Within PBEsol, ordered AlAs0.5Sb0.5 (R3m) (ε_[11-20] = +0.5%, uniaxial) is found to have a min. optical phonon freq. at Γ (imag. as negative) of 56.00 cm⁻¹, a lattice thermal conductivity (κxx + κyy + κzz)/3 at room temperature of 32.74 W/m-K, a lattice thermal conductivity perpendicular to the c axis at room temperature of 35.40 W/m-K, a κL along the c axis at room temperature of 27.41 W/m-K and a κl,avg (300 K, no isotope scattering) of 33.22 W/m-K. W2IrPt (P4/mmm) was studied in LDA, where its min. optical phonon freq. at Γ (imag. as negative) equals 97.72 cm⁻¹. Ta3C2 (R-3c) was studied in PET-OMAD-S (machine-learned potential), where its min. optical phonon freq. at Γ (imag. as negative) equals 135.0 cm⁻¹. HgCd4STe4 (R3m) (+1.6% biaxial strain in the (0001) plane, other dimensions held) was studied in PBEsol, where its min. optical phonon freq. at Γ (imag. as negative) equals 18.89 cm⁻¹.